α-AlF3(11-20), reaction Al(Me2amd)2* + F* + H(Me2amd)(g) → Al(Me2amd)3* + HF(g) (Me2amd = N,N'-dimethylacetamidinate) at a top Al atom (originally bonded to 5 F), 1.39 nm² cell by HSE06-D3(BJ)//r2SCAN+rVV10 (remark: not checked against measurements; a state may be metastable) => reaction energy of the ligand uptake step 1.67 eV
F-terminated m-HfO<sub>2</sub>(-111) (18.3 F nm⁻²), reaction Hf* + F* + HCl(g) → HfCl* + HF(g) at a top Hf atom (originally bonded to 6 F; already out on the surface, 6.3 Å from its lattice site), for a reconstructed variant of the surface, lateral cell area 1.31 nm² by r2SCAN+rVV10 (remark: not checked against measurements; the surface has many rebuilt forms, and lower ones may exist; the surface is metastable, as it has a lower form) => reaction energy of the ligand uptake step 0.22 eV
β-ZrF<sub>4</sub>(100) slab with one ZrF<sub>4</sub> unit added, reaction Zr(acnac)* + F* + Hacnac(g) → Zr(acnac)2* + HF(g) (acnac = 4-iminopent-2-en-2-olate) at the added Zr atom (originally bonded to 6 F), A = 1.54 nm² per surface cell by ωB97M-V//r2SCAN+rVV10 (remark: not checked against measurements) => reaction energy of the ligand uptake step -0.65 eV
GaF3(01-12) with one added GaF3 unit, reaction GaBr2* + F* + SiBr4(g) → GaBr3* + SiFBr3(g) at the added Ga atom (originally bonded to 6 F), 2.01 nm² cell by ωB97M-V//r2SCAN+rVV10 (remark: not checked against measurements; a state may be metastable) => reaction energy of the ligand uptake step -0.71 eV